DFT results

1. P-6m2 TaN(10-10) on Fm-3m Cs2TeCl6(100): r2SCAN+rVV10 (remark: this method failed a lab check: work of separation) work of separation 0.19 J/m²